orthorhombic Li1 N3 Si2 (No. 36) was studied in r²SCAN, where its Li root mean square displacement (1D RMSD) at 298 K equals 0.101 Å, its Si root mean square displacement (1D RMSD) at 298 K equals 0.051 Å and its N root mean square displacement (1D RMSD) at 298 K equals 0.062 Å.
rhombohedral Al1 Cd1 Sb1 Te1 (No. 160) was studied in r2SCAN+rVV10, where its rms displacement of Te along c at 298 K equals 0.108 Å and its 298 K rms displacement ⟨u_⊥c²⟩^(1/2) of tellurium atoms equals 0.130 Å.
Within r²SCAN, tetragonal H4 K2 Pt1 (No. 136) is found to have a vibrational free energy F_vib at T = 50 K of 123 meV atom⁻¹, a vibrational free energy F_vib at T = 100 K of 120 meV atom⁻¹, a vibrational free energy F_vib at T = 200 K of 106 meV atom⁻¹, a vibrational free energy F_vib at T = 298 K of 86 meV atom⁻¹, a vibrational free energy F_vib at T = 600 K of -4 meV atom⁻¹ and a vibrational free energy F_vib at T = 1000 K of -170 meV atom⁻¹.
Within r2SCAN+rVV10, monoclinic Sc1 Sr1 Te4 Y1 (No. 10) (remark: without LO-TO splitting) is found to have a top zone-centre optical mode of 226 cm-1.
Within r²SCAN, Mn6FeCo (P4/mmm) is found to have an average on-site IFC (Mn) of 133 N/m, an average on-site IFC (Fe) of 144 N/m and an average on-site IFC (Co) of 148 N/m.
Within r2SCAN + SOC, hole transport in orthorhombic As2 Cs2 Pd1 (No. 63) (remark: The undoped crystal's own electrons and holes change the coefficient by 10 μV/K or more up to 10¹⁹ per cm³ at 900 K, and the second set's often at heavier doping and lower temperature too. Those values hang on the gap, and on giving electrons and holes the same relaxation time. r2SCAN usually makes a gap too narrow. HSE06 gives these bands a gap of 1.40 eV) is found to have a peak relaxation-time-normalized power factor at 300 K of 18 ×10¹⁰ W/(m K² s), a peak relaxation-time-normalized power factor at 600 K of 31 ×10¹⁰ W/(m K² s) and a peak relaxation-time-normalized power factor at 900 K of 34 ×10¹⁰ W/(m K² s).
monoclinic Au3 P7 Sn1 (No. 11) was studied in r²SCAN, where its rms vibrational amplitude of Au in the a direction at 298 K equals 0.090 Å, its square root of the b-axis mean-square displacement of Au at 298 K equals 0.120 Å, its rms displacement of Au along c at 298 K equals 0.087 Å, its rms vibrational amplitude of Sn in the a direction at 298 K equals 0.083 Å, its square root of the b-axis mean-square displacement of Sn at 298 K equals 0.085 Å and its rms displacement of Sn along c at 298 K equals 0.083 Å.
orthorhombic Ag1 Rh1 S4 Sn1 (No. 74) (temp. 600 K) was studied in r²SCAN, where its κ_lat (a axis) equals 2.3 W m-1 K-1, its phonon thermal conductivity along b equals 2.2 W m-1 K-1 and its lattice thermal conductivity along the c axis equals 2.0 W m-1 K-1.
Within r2SCAN and r2SCAN+rVV10, monoclinic Br8 Hg2 Pd1 Rb2 (No. 12) is found to have a clamped-ion dielectric permittivity ε(∞) of 3.95, an ε_0 − ε_∞ of 5.18, a RI of 1.99, a Δn of 0.251, a sub-bandgap reflectance of 0.109 and an electronic polarizability α_e of 47.9 Å³ per formula unit.
monoclinic F1 Ga1 O4 S1 (No. 15) was studied in r²SCAN (remark: without LO-TO splitting), where its top zone-centre optical mode equals 1209 cm-1.
Within r2SCAN + SOC, hole transport in orthorhombic Ge4 Se3 Te1 (No. 31) (remark: The undoped crystal's own electrons and holes change the coefficient by 10 μV/K or more up to 10¹⁸ per cm³ at 600 K and up to 10¹⁹ at 900 K, and the second set's often at heavier doping and lower temperature too. Those values hang on the gap, and on giving electrons and holes the same relaxation time. r2SCAN usually makes a gap too narrow. HSE06 gives these bands a gap of 0.81 eV) is found to have a thermoelectric power at 300 K and a carrier density of 1e+18 cm⁻³ of 471 μV/K, a thermoelectric power at 300 K and a carrier density of 1e+19 cm⁻³ of 282 μV/K, a thermoelectric power at 300 K and a carrier density of 1e+20 cm⁻³ of 134 μV/K and a thermoelectric power at 300 K and a carrier density of 1e+21 cm⁻³ of 56 μV/K.
trigonal Co1 La1 O6 Te1 (No. 149) was studied in r2SCAN+U, where its low-frequency dielectric constant equals 13.5.